{"compound": "4H-SiC", "space_group": "P63mc", "system": "N on C's site next to a vacancy of C, on the hexagonal site of C and the quasi-cubic site of C, net spin 1 μB at charge 0 and 0 μB at charge -1", "method": "HSE", "remark": "such values missed their lab check", "emission width at 0 K (electron capture at charge 0) [eV]": 0.41, "emission width at 0 K (hole capture at charge -1) [eV]": 0.39}
{"compound": "Si", "system": "indium–selenium complex (In_Si–Se_Si), net magnetization 0 μB (q = +1), 1 μB (q = 0)", "method": "DD-r2SCAN", "remark": "such values missed their lab check", "emission width at 0 K (electron capture at charge +1) [eV]": 0.06, "emission width at 0 K (hole capture at charge 0) [eV]": 0.07}
{"compound": "monoclinic HfO2", "space_group": "P21/c", "system": "niobium–silicon complex (Nb_Hf–Si_Hf), total magnetic moment 2 μB for q = -1 and 1 μB for q = -2, metastable configuration at q = -2", "method": "r²SCAN", "remark": "the host also self-traps holes; such values missed their lab check", "emission width at 0 K (hole capture at charge -2) [eV]": 0.47}